Calculated properties

w-indium mononitride, Mo replacing In, net charge +3 e | r2SCAN meta-GGA | Mo displacement from the ideal lattice site 0.01 Å
gas-phase dissociative electron attachment e⁻ + SbMe2(OSiMe3) → SbMe2 + OSiMe3⁻ | B2GP-PLYP-D3(BJ)//ωB97X-D3(BJ) (remark: not checked against measurements) | 0 K thermochemical threshold energy 0.85 eV